DFT results

r2SCAN+rVV10 shifted to the HSE06 gap run on Rb2PbSeS (P21/m, #11) finished: index of refraction at 589 nm along a principal axis tilted 12° from a = 2.37, principal index of refraction at λ = 589 nm with vibration direction 24° from c = 2.73, nb(589 nm) = 2.87